Simulation summary

HSE06 on r2SCAN geometries run on a-Ga-Zn-O (cation ratio Ga:Zn = 2:1), O atom (bonded to 2 Ga and 2 Zn; to 2 Ga and 1 Zn without the defect; 2.64 Å from the defect) at interstitial H (charge -1; as H on metal; nearest metals Ga at 1.6 Å, Ga at 2.5 Å, Zn at 2.6 Å, Ga at 2.9 Å and Ga at 3.1 Å) (remark: such values missed their lab check; a learned potential made the glass; usually not the lowest form at this charge) finished: ¹⁷O quadrupole coupling constant (C_Q) = 3.73 MHz
LAK on r2SCAN geometries run on amorphous 3:2:1 indium-gallium-zinc oxide, O atom (bonded to 2 In and 2 Zn; to 2 In, 1 Ga and 2 Zn without the defect; 3.25 Å from the defect) at interstitial H (charge -1; as H on metal; nearest metals Zn at 1.8 Å, In at 1.8 Å, In at 2.7 Å, Zn at 3.3 Å and Zn at 3.3 Å) (remark: such values missed their lab check; a learned potential made the glass; usually not the lowest form at this charge) finished: ¹⁷O quadrupole coupling constant (C_Q) = 1.59 MHz
HSE06 on r2SCAN geometries run on amorphous In-Ga-Zn oxide (In:Ga:Zn = 1:3:6), O atom (bonded to 1 In, 1 Ga and 2 Zn; 3.32 Å from the defect) at an O vacancy holding two H (charge 0; as two H on metals; the missing O was bonded to 4 Zn; nearest metals Zn at 1.8 Å, Zn at 2.1 Å, Zn at 2.4 Å, Zn at 2.8 Å and Ga at 3.4 Å) (remark: such values missed their lab check; a learned potential made the glass) finished: ¹⁷O quadrupole coupling constant (C_Q) = -3.56 MHz
r2SCAN with semicore states run on a-Ga2O3, O atom (bonded to 3 Ga at 1.81 to 2.05 Å) (the higher in coupling of 2 such), pristine structure from quench run 8 (remark: such values missed their lab check; a learned potential made the glass) finished: ¹⁷O quadrupole coupling constant (C_Q) = 5.38 MHz